First-principles data

Within r2SCAN+rVV10, monoclinic CuKTe3Ti (P2_1/m, monoclinic) is found to have a density ρ of 5.30 g/cc, an energy above the convex hull of competing phases of 12 meV per atom and a cohesive energy (E_coh) of 3.72 eV per atom. Within DFT-r2SCAN, monoclinic B6HfNb5 (C2/m, monoclinic) is found to have a density ρ of 7.84 g/cc, a cohesive energy (E_coh) of 6.97 eV per atom and a total DOS at the Fermi energy of 0.204 per eV per atom. Within DFT-r2SCAN, monoclinic O9Ti8 (C2/m, monoclinic) is found to have a density ρ of 5.17 g/cc, an energy above the convex hull of competing phases of 146 meV per atom, a cohesive energy (E_coh) of 6.47 eV per atom and a total DOS at the Fermi energy of 0.26 per eV per atom. Within r2SCAN+rVV10, chalcopyrite magnesium silicon phosphide (I-42d, tetragonal) is found to have a density ρ of 2.30 g/cc, an energy above the convex hull of competing phases of -77 meV per atom and a cohesive energy (E_coh) of 3.96 eV per atom. As measured, MgSiP2 (I-42d) has a density of 2.3 g/cm³ (chalcopyrite, 298 K, X-ray). Within DFT-r2SCAN, triclinic Al8AsIn3P12 (P1, triclinic) is found to have a density ρ of 3.17 g/cc, an energy above the convex hull of competing phases of 68 meV per atom and a cohesive energy (E_coh) of 3.84 eV per atom. Within r2SCAN+rVV10, CsSbSe2 (P-1) is found to have a density ρ of 4.83 g/cc, an energy above the convex hull of competing phases of -17 meV per atom and a cohesive energy (E_coh) of 3.09 eV per atom. In experiments on CsSbSe2 (P21/c), the density is 4.92 g/cm³ (direct density measurement). hexagonal Ge3Zr5 (P6_3/mcm, hexagonal) was studied in DFT-PBEsol, where its density ρ equals 7.25 g/cc, its energy above the convex hull of competing phases equals -8 meV per atom and its total DOS at the Fermi energy equals 0.43 per eV per atom. In the lab, it shows a density of 7.29 g/cm³ (Mn5Si3 type, x-ray density). RaSm2Mo4O16 (C2/c) was studied in DFT-HSE06, where its density ρ equals 5.66 g/cc. Within r2SCAN+U, monoclinic Cd2NiO6Te (P2_1/c, monoclinic) is found to have a density ρ of 7.37 g/cc and an energy above the convex hull of competing phases of 9 meV per atom. Within DFT-r2SCAN, orthorhombic CoMgNi (Imma, orthorhombic) is found to have a density ρ of 5.98 g/cc, an energy above the convex hull of competing phases of 28 meV per atom, a cohesive energy (E_coh) of 3.75 eV per atom and a total DOS at the Fermi energy of 0.52 per eV per atom. Within DFT-r2SCAN, orthorhombic Co2Sc7Te2 (Imm2, orthorhombic) is found to have a density ρ of 4.87 g/cc, an energy above the convex hull of competing phases of 32 meV per atom, a cohesive energy (E_coh) of 4.42 eV per atom and a total DOS at the Fermi energy of 0.66 per eV per atom. Within r2SCAN+rVV10, orthorhombic Al2InY2 (Cmmm, orthorhombic) is found to have a density ρ of 5.04 g/cc, an energy above the convex hull of competing phases of 26 meV per atom, a cohesive energy (E_coh) of 4.34 eV per atom and a total DOS at the Fermi energy of 0.52 per eV per atom. tetragonal Co2FeGe (P4/mmm, tetragonal) was studied in DFT-r2SCAN, where its density ρ equals 8.77 g/cc, its energy above the convex hull of competing phases equals 50 meV per atom, its cohesive energy (E_coh) equals 4.65 eV per atom and its total DOS at the Fermi energy equals 0.24 per eV per atom. Within r2SCAN+U, monoclinic ZnMoO4 (zinc molybdate) (C2/m, monoclinic) is found to have a density ρ of 4.65 g/cc and an energy above the convex hull of competing phases of 19 meV per atom. Experiment gives ZnMoO4 (P-1) a density of 4.34 g/cm³. Within DFT-r2SCAN, cubic lanthanum aluminate (Pm-3m, cubic) is found to have a density ρ of 6.54 g/cc, an energy above the convex hull of competing phases of -67 meV per atom and a cohesive energy (E_coh) of 6.82 eV per atom. When LaAlO3 (pseudocubic perovskite, R-3c) is measured, the density is 6.51 g/cm³ (single crystal, 298 K). Zr10ReSb5 (I422) was studied in DFT-r2SCAN, where its density ρ equals 8.08 g/cc, its energy above the convex hull of competing phases equals 18 meV per atom, its cohesive energy (E_coh) equals 5.53 eV per atom and its total DOS at the Fermi energy equals 0.65 per eV per atom.